DFT results

Crystal & Symmetry & Method & Volume per atom [Å³ per atom] \\
\hline
CeAgRb$_{2}$Br$_{6}$ & P2$_{1}$/c, no. 14 & r²SCAN+U & 35.4 \\
AlFeCe$_{3}$S$_{7}$ & P6$_{3}$, no. 173 & r2SCAN & 22.2 \\
Cs2CuVS4 & Fddd & r²SCAN+rVV10 & 28.6 \\
USrLiBr$_{6}$ & P$\bar{3}$1c, no. 163 & r²SCAN+U & 33.7 \\
Cr$_{2}$Tl$_{3}$KO$_{8}$ & P$\bar{3}$m1, no. 164 & r2SCAN & 17.8 \\
Cu$_{2}$Sr$_{3}$P$_{4}$ & C2/m, no. 12 & r2SCAN & 21.6 \\
LaAgS$_{2}$O$_{8}$ & P$\bar{1}$, no. 2 & r2SCAN & 12.8 \\
NpNiTlS$_{3}$ & P2$_{1}$/m, no. 11 & r2SCAN & 25.2 \\
MgLa$_{2}$ & I4/mmm, no. 139 & r2SCAN & 33.9 \\
Au$_{3}$PdSr$_{6}$ & P2$_{1}$/m, no. 11 & r2SCAN & 34.4 \\
Ga$_{2}$Au$_{4}$AgLa & R$\bar{3}$m, no. 166 & r2SCAN & 20.1 \\
La3Rh2Ga2 & Pbcm & r2SCAN & 23.5 \\